1. diffusion of the pair of substitutional Cl and a vacancy on Ni sites along the (110) twin boundary in MnP-type NiSi: r²SCAN (remark: not checked against measurements; may depend on the cell's width; the defect's lowest form includes an antisite, and might come apart) defect segregation energy with respect to bulk NiSi (negative = bound) -1.03 eV